Calculated properties

gas-phase protolysis MoHCp(CO)3 + CH3OH → Mo(CH3O)Cp(CO)3 + H2 | ωB97X-D3(BJ) | Mo-O distance (new bond, first product) 2.05 Å | Mayer's bond order for the new molybdenum-oxygen bond in the first-listed product 0.81 | Hirshfeld charge of Mo in the first product 0.41 e | r(H-H) for the newly formed bond in product 2 0.76 Å | order of the new H–H bond in the second reaction product from Mayer analysis 1.00
hydroxylated hexagonal La₂O₃(0001) surface at a coverage of 10.0 OH nm⁻², C atom (in CHO2; bonded to H and 2 O) of the adsorbed product of the step OH* + HCOOH → O2CH* + H2O, θ = 0.83 nm⁻² | r2SCAN on r2SCAN+rVV10 geometries (remark: one of several forms of this termination; the surface is metastable, as it has a lower form; the product may have lower forms) | ground-state q_Bader(C) 1.68 e
conversion of Ru(acac)2(CO)₂* to co-adsorbed Ru(acac)(CO)₂* and acac* on Ru(101̄5) covered beforehand with 10.6 B per nm², 1.69 nm² cell, acac: acetylacetonate | harmonic transition-state theory on r2SCAN+rVV10//rev-vdW-DF2 (remark: the same calculation in rev-vdW-DF2 missed its lab check on clean surfaces' barriers; the barrier may be too high, as the path starts above the reactants' lowest state; the surface itself rearranges; the search may have missed a lower arrangement of the layer; DFT didn't follow the whole path; may be too fast, as any rise to the separated fragments isn't counted) | log10 of the fraction of gas-phase collisions with the surface that lead to reaction at 300 °C 0.0
monoclinic HfO₂ (space group P2₁/c), pair made of an oxygen vacancy and a silicon-on-hafnium substitution, 3-fold Hf-coordinated O site, mean distance 2.08 Å, total magnetic moment 0 μB for q = -2 and 1 μB for q = -3, metastable configuration for q = -3 | HISS + one-dimensional multiphonon theory with HSE06 coupling (remark: a lower electronic state was found; it has rearranged away from the named sites; one charge is never the lowest (negative U); such values missed their lab check badly, and real capture can be far faster) | electron-capture cross section of the -2 charge state at room temperature, direct multiphonon process 9.3e-20 cm²
a-InGaZnO (In:Ga:Zn = 5:1:6), O atom (bonded to 1 In, 1 Ga and 1 Zn at 1.82 to 2.10 Å), pristine, quenched model 6 | LAK on r2SCAN geometries (remark: such values missed their lab check; a learned potential made the glass) | ¹⁷O QCC (C_Q) 5.04 MHz
surface reaction (CH₃)₂NNH₂(ads) → CH₃N(CH₂)NH₂(ads) + H(ads) on Rh(111) precovered with 1.9 ethylcyclopentadienyl groups per nm², cell cross-section 1.57 nm^2 | r2SCAN+rVV10//rev-vdW-DF2 (remark: the same calculation in rev-vdW-DF2 missed its lab check on clean surfaces' barriers; the slab's lower magnetic state isn't used; the clean surface's cell may differ in width) | ΔEa,app (covered − clean), with gas-phase reference states 0.68 eV
amorphous InGaZnO4 with 6.9 OH per nm², band of the symmetric Zn-O stretch of O bonded to Al and two Zn (mixed with the Zn-O stretch of OH bonded to two Zn; In-O stretch of OH bonded to Al and In; one mode per cell) at the reacting site after the step O-AlCl2* + H2O → O-AlCl(OH)* + HCl (earlier: AlCl3 monomer binds at O-H and loses Cl as HCl), 1.2 nm² cell | r2SCAN+rVV10 (remark: not checked against measurements; one small patch, and a learned potential made the glass; noisy force constants; the product may have lower forms; less sure, as it couples to atoms that were held) | out-of-plane IR intensity per cell 37 km/mol
SiO₂/4H-SiC(112̄0) structure after nitridation, N atom (bonded to 3 Si at 1.75 to 1.77 Å; 5.9 Å from the defect's centre; 0.9 Å into the 4H-SiC from the interface) at interstitial H (charge -1; 3.5 Å into the amorphous SiO2 from the interface) in a stack | HSE06 ΔSCF (remark: atoms' shifts narrowly missed their lab check; one small model of the interface) | N 1s core-level shift (CLS) referenced to the same atom in the defect-free cell -0.33 eV